Within HSE06 ΔSCF on r²SCAN+rVV10 geometries, a surface Hf atom (bonded to 7 O; 1.4 Å below the adsorbate-free surface's top heavy atom) beside reacted XeF2 (split into Xe (with no bond to the surface) and 2 × F (on Hf)) on hydroxylated monoclinic HfO2 (001) facet with 7.6 μ-OH groups per nm² (areal coverage of 0.95 per square nanometer) (remark: its lab check passed, but had no case like this; other products may be lower; less sure for a transition metal in a compound) is found to have a Hf 4f7/2 binding energy shift relative to the substrate peak of -0.27 eV.